| crystal | symmetry | system | method | remark | result |
|---|---|---|---|---|---|
| Cs2CaCl2I2 | I4/mmm | Br substituting for I, 1 in 10 | HSE06 | - | calculated widest gap near the Fermi level 5.376 eV; calculated gap between filled and empty levels 5.376 eV |
| Pt6AuGa | P4/mmm | Hg atom occupying an Au lattice site, 1 out of 4 | HSE06 | - | density of states within about 0.4 eV of the Fermi level 0.676 states/eV per atom |
| YTlGeBr6 | - | (11-20) slab, ~14 Å thick, indexed on the ordered crystal's axes, outermost Br replaced by I | LDA | - | electron affinity 3.60 eV |
| Pd10Au2In3Bi | Pmmm | - | PET-OMAD-S (machine-learned potential) | - | shear modulus (Hill average) 54.96 GPa; Young's modulus (Hill average) 147.3 GPa; highest zone-centre vibration of the computed cell 192.8 cm⁻¹; energy of mixing from Pd5AuIn2 and Pd5AuBi2 in the I4/mmm structure -14.66 meV/atom; Poisson's ratio (Hill average) 0.340; longitudinal speed of sound in a polycrystal 4.199 km/s |
| SrPb2F6 | Immm | (110)-oriented surface, 10.1-Å-thick slab | PBEsol | - | ionization energy 6.56 eV |
| BaGa4Al3 | P4/mmm | Zn substituting for Al (8-fold site), 16.7% Zn | r2SCAN | doubtful: the k-mesh, or the interpolation on it, may be too coarse | density of states within about 0.4 eV of the Fermi level 0.233 states/eV per atom |
| SrLaSi4 | I-4m2 | (100)-oriented surface, 8.7-Å-thick slab | HSE06 | - | calculated band gap 0.00 eV |
| VNbO4 | C2/c | Ni atom occupying a vanadium lattice site, 1 out of 4 | HSE06 | - | calculated gap between filled and empty levels 0.958 eV; net spin moment of the cell 7 μB; largest spin moment on one atom 1.724 μB |
| Ca4RhAg3 | R-3m | neutral vacancy on the Ag sublattice (next to 3 Ag, 8 Ca and 3 Rh), 32-atom supercell, referenced to the pure elements | PET-OMat-S (machine-learned potential) | - | defect formation energy 0.55 eV |
| LaAgZn2 | Pnma | (100)-oriented surface, 10.5-Å-thick slab | r2SCAN+SOC | - | work function 3.17 eV |
| LaRuIrB2 | I-4m2 | Mn substituting for Ru, 11.1% Mn | rev-vdW-DF2 | - | density of states within about 0.4 eV of the Fermi level 0.423 states/eV per atom |
| Au3Sn4 | C2/m | (100)-oriented surface, 7.5-Å-thick slab | PBEsol | - | density of states within about 0.2 eV of the Fermi level 0.513 states/eV per atom |
| D019 WIr3 | P6_3/mmc | Pt atom occupying a W lattice site, 1 out of 6 | rev-vdW-DF2 | - | density of states within about 0.4 eV of the Fermi level 0.690 states/eV per atom |
| Ti2Cr2CN3 | R-3m | - | PBEsol | - | transverse speed of sound in a polycrystal 5.243 km/s; elastic Debye temperature 839.5 K |
| CdHg2S2Se | C2 | Cl atom occupying a Se lattice site, 1 out of 4 | LDA | doubtful: it includes the strain energy of another functional's geometry | substitution energy -0.65 eV |
| ZrTaAg | P4/nmm | (100) surface, 6.8 Å film | TASK | - | work function 3.09 eV |